First-principles data

| crystal | theory | remark | work function of the parted electrode [eV] | unrelaxed work of separation [J/m²] |
|---|---|---|---|---|
| a-HfSiO₄–crystalline AuRu interface, with 7 interfacial O atoms per nm² | r²SCAN | a learned potential made the glass | 5.921 | 1.541 |